Calculated properties

| compound | space group | case | method | remark | E_surf [J/m²] |
|---|---|---|---|---|---|
| (110) Rh₂CuAl surface | Fm3̄m | 6.3 Å slab | r2SCAN | - | 2.09 |
| (101̄0) Na₃Ba₃PBi₂ surface | P6̄2m | 7.2 Å slab | MACE-MPA-0 (machine-learned potential) | - | 0.52 |
| (010) Y₃Cu₄Zn₂ surface | C2/m | 6.4 Å slab | PBEsol | - | 1.46 |
| Ra2TeF2 | I4/mmm | (100) surface, 6.6 Å film | PBEsol | - | 0.81 |
| (101̄0) Mg₃NiIn₃Ge₂ surface | P6̄2m | 6.3 Å slab | LDA | doubtful: it includes the strain energy of another functional's geometry | 0.83 |
| (100) LaCuZnGa₂ surface | I4̄m2 | 8.5 Å slab | r²SCAN+SOC | - | 1.34 |
| Hf5Ru4Co | P4/mmm | (101) surface, 12.5 Å film | r²SCAN+rVV10 | - | 3.13 |
| (100) WCo₂Pt surface | I4̄m2 | 9.1 Å slab | r²SCAN+rVV10 | doubtful: it includes the strain energy of another functional's geometry | 3.30 |
| (001) Y₂GeAs surface | Cmcm | 4.0 Å slab | PET-OMAD-S (machine-learned potential) | - | 1.13 |
| (0001) Ru₂Rh surface | P3̄m1 | 12.8 Å slab | r2SCAN | - | 2.11 |
| BiF3 | P-3c1 | (0001) surface, 10.7 Å film | PBEsol | - | 0.31 |
| LaPd6Te2 | I4mm | (100) surface, 4.1 Å film | PBEsol | - | 1.04 |
| (100) AgSbS₂ surface | Pnma | 15.4 Å slab | PBEsol | - | 0.36 |
| (100) BaMgCu surface | P4/nmm | 8.7 Å slab | LDA | doubtful: it includes the strain energy of another functional's geometry | 0.76 |
| (110) Ag₃CuAl₂ surface | P4mm | 10.7 Å slab | r2SCAN | - | 1.08 |
| Co4Pd3 | Immm | (100) surface, 3.9 Å film | PET-OMat-S (machine-learned potential) | - | 1.89 |
| Ti2IrSi2 | C2/m | (010) surface, 5.8 Å film | PBEsol | - | 2.52 |
| (110) zinc-blende LiCl surface | - | 3.8 Å slab | MACE-MPA-0 (machine-learned potential) | - | 0.19 |
| (101̄0) K₂HfH₆ surface | P6̄2m | 16.3 Å slab | r2SCAN | - | 0.45 |
| (101) BaSr₄Zn surface | P4/mmm | 11.6 Å slab | HISS | doubtful: it includes the strain energy of another functional's geometry | 0.45 |
| (101̄0) PdNiCu₂ surface | R3̄m | 5.2 Å slab | EAM (force field) | - | 1.71 |
| (101) PdTl₂ surface | I4/mcm | 10.9 Å slab | PBEsol | - | 0.62 |
| (110) Pd₄CuAl₃ surface | P4/mmm | 6.4 Å slab | HSE06 | doubtful: it includes the strain energy of another functional's geometry | 1.33 |
| (100) Ag₂In₃ surface | C2/m | 9.0 Å slab | SevenNet-l3i5 (machine-learned potential) | - | 0.26 |
| (101) Fe₂PtPdNi₂ surface | P4/mmm | 7.7 Å slab | MACE-MPA-0 (machine-learned potential) | - | 2.00 |
| (110) Mo₅Ir₄Rh surface | P4/mmm | 5.8 Å slab | PET-OMAD-S (machine-learned potential) | - | 3.33 |
| (101) W₂B surface | I4/mcm | 5.4 Å slab | PBEsol | - | 3.71 |
| (101̄1) Sr₂P surface | R3̄m | 11.2 Å slab | BLYP | doubtful: it includes the strain energy of another functional's geometry | 0.35 |
| (110) Nb₂Ni₂GeSi surface | Pmc2₁ | 9.8 Å slab | OFR2 | doubtful: it includes the strain energy of another functional's geometry | 2.64 |
| (112̄0) CoPtNi₃ surface | R3m | 3.9 Å slab | HSEsol | doubtful: it includes the strain energy of another functional's geometry | 2.03 |
| Y4RhNi | C2/c | (001) surface, 10.1 Å film | HSE06 | doubtful: it includes the strain energy of another functional's geometry | 1.02 |
| (112̄0) Ga₄BP₄Sb surface | R3m | 5.7 Å slab | r2SCAN | - | 0.54 |